Calculated properties

At the PBEsol level, the hafnium titanium iron antimonide HfTiFe3Sb2 in R3m shows a lowest optical phonon at the zone centre (negative if imaginary) of 140.4 cm⁻¹, an onset of strong absorption (10 per μm) of 0.941 eV, a reflectance at 589 nm of 52.24 %, a refractive index at 589 nm of 4.700, a refractive index at 193 nm of 1.960 and an extinction coefficient at 193 nm of 2.402.

According to r²SCAN, Rb2TiWN4 in I-4 has an electron effective mass of 0.58 m_e.

According to r²SCAN+rVV10, C10H22MnN4O16P4 in P-1 (under 2.5 GPa) (remark: doubtful) has an electron effective mass of 6.70 m_e.

According to PBEsol, Hg3 Mg1 Se2 Te2 in Cmm2 has a reflectance at 589 nm of 34.38 %, a refractive index at 589 nm of 3.218, a refractive index at 193 nm of 1.663 and an extinction coefficient at 193 nm of 2.163.

At the LDA level, Cd1 Cs2 Ge1 O4 in I-4 shows an electron effective mass of 0.35 m_e.

At the LDA level, C2 N2 Se1 in Cmce (under 2 GPa) shows a calculated smallest direct gap of 2.754 eV.

At the r²SCAN level, La3Mg4Lu in P4/mmm (+2.25% biaxial strain in the (001) plane) shows a volume of 30 Å³/atom.

At the PBEsol level, Co3PdPt2 in Amm2 (no spin) shows a volume of 13 Å³/atom.

According to PBEsol, the rubidium iridium sulfide Rb4IrS4 in C2/m (remark: not the ground state) has a density of states within about 0.2 eV of the Fermi level of 0.438 states/eV per atom, a spin polarisation near the Fermi level of -84.78 %, a shear modulus (Hill average) of 9.01 GPa, a Young's modulus (Hill average) of 23.39 GPa, a largest spin moment on one atom of 1.224 μB and a Poisson's ratio (Hill average) of 0.298.

According to LDA, CoPt3Ni2Si3 in Imm2 (+0.5% uniaxial strain along [001]) has a density of states within about 0.2 eV of the Fermi level of 0.688 states/eV per atom.

At the rVV10 level, In2 O4 Sr3 Te2 in R-3m shows a volume of 21 Å³/atom.

At the CAM-B3LYP level, Al3 As1 In1 Sb3 in P3m1 ((11-20)-plane biaxial strain: +2%, cell clamped out of plane) (remark: doubtful: the cell isn't fully relaxed) shows an energy relative to the unstrained cell of 5.670 meV/atom and a mean in-plane stress, positive in tension of 2.242 GPa.